- CdZn3O4 (Pmn21), (110) surface, ending in CdO over ZnO: r²SCAN E<sub>surf</sub> 1.1 J m⁻²
- rhombohedral C<sub>5</sub>ScTa<sub>4</sub> (#166), (0001)-oriented surface, terminated by half a layer of Sc over C: r²SCAN E<sub>surf</sub> 3.4 J m⁻²
- tetragonal CaSr<sub>4</sub>Te<sub>5</sub> (#139), (110)-oriented surface, terminated by CaSr4Te5 over CaSr4Te5: r2SCAN+rVV10 E<sub>surf</sub> 0.4 J m⁻²
- orthorhombic GeIn<sub>2</sub>S<sub>4</sub> (#62), (301)-oriented surface, terminated by 2 S over 2 S and In: r²SCAN E<sub>surf</sub> 0.2 J m⁻²
- KBH4 (P42/nmc), (001) surface, ending in 2 H over KB: r²SCAN E<sub>surf</sub> 0.1 J m⁻²
- AlGeTe3 (P-31m), (10-13) surface, ending in Te over Te, half a plane of Ge, Te, Al, Te and Te: r2SCAN+rVV10 E<sub>surf</sub> 0.2 J m⁻²
- hexagonal NiSc<sub>6</sub>Te<sub>2</sub> (#189), (10-10)-oriented surface, terminated by Sc over Te: r²SCAN E<sub>surf</sub> 0.8 J m⁻²
- TlPrTe2 (10-14) surface (R-3m), outermost layer Te, subsurface TlPr: r2SCAN+rVV10 E<sub>surf</sub> 0.4 J m⁻²
- tetragonal Ge<sub>2</sub>Rh<sub>2</sub>Yb (#139), (001)-oriented surface, terminated by half a layer of Yb over Ge: r²SCAN E<sub>surf</sub> 1.2 J m⁻²
- tetragonal Ga<sub>3</sub>NbZr<sub>4</sub> (#140), (101)-oriented surface, terminated by Zr over Ga: r²SCAN E<sub>surf</sub> 1.9 J m⁻²
- D022 GeMn<sub>3</sub>, (101)-oriented surface, terminated by half a layer of Mn over Mn and Ge: r²SCAN E<sub>surf</sub> 1.9 J m⁻²
- hexagonal rhodium (Rh) (#194), (10-10)-oriented surface, terminated by Rh over 2 Rh: r²SCAN E<sub>surf</sub> 2.4 J m⁻²
- monoclinic CuO<sub>3</sub>Ta (#12), (110)-oriented surface, terminated by O over O and Cu: r²SCAN E<sub>surf</sub> 0.8 J m⁻²
- chalcopyrite-ordered As<sub>2</sub>GaIn, (101)-oriented surface, terminated by half a layer of As over In: r2SCAN+rVV10 E<sub>surf</sub> 1.0 J m⁻²
- BaZr(BO3)2 (R-3c), (10-14) surface, ending in O over B, O, O and BaZr: r²SCAN E<sub>surf</sub> 0.7 J m⁻²
- Ca3As2 (P-3m1), (0001) surface, ending in Ca over As: r2SCAN+rVV10 E<sub>surf</sub> 0.6 J m⁻²
- tetragonal Au<sub>4</sub>HfZr (#123), (110)-oriented surface, terminated by Au4HfZr over Au4HfZr: r²SCAN E<sub>surf</sub> 1.2 J m⁻²
- tetragonal BaCo<sub>2</sub>Ge<sub>2</sub> (#139), (101)-oriented surface, terminated by half a layer of Ba over Co: r²SCAN E<sub>surf</sub> 1.1 J m⁻²
- monoclinic BLiO<sub>3</sub>Sr (#14), (010)-oriented surface, terminated by O over Li: r²SCAN E<sub>surf</sub> 0.9 J m⁻²
- tetragonal Ga<sub>3</sub>Mn (#136), (001)-oriented surface, terminated by half a layer of Ga over half a layer of Ga and MnGa: r²SCAN E<sub>surf</sub> 1.2 J m⁻²
- KPb2Br5 (I4/mcm), (101) surface, ending in half a plane of Br over Br and Pb: r2SCAN+rVV10 E<sub>surf</sub> 0.3 J m⁻²
- triclinic C<sub>7</sub>H<sub>8</sub>CuIN<sub>2</sub>O (#2), (010)-oriented surface, terminated by H (out of CH) over 2 H, C, H, CO, C, CNH<sub>2</sub>, C, C (out of CH) and CH: r2SCAN+rVV10 E<sub>surf</sub> 0.2 J m⁻²
- alpha-pentatantalum trisilicide, (100)-oriented surface, terminated by Ta over Si: r²SCAN E<sub>surf</sub> 2.8 J m⁻²
- monoclinic FeO<sub>7</sub>P<sub>2</sub>Sr (#14), (011)-oriented surface, terminated by Sr over half a layer of O, Fe and O: r2SCAN+U E<sub>surf</sub> 0.8 J m⁻²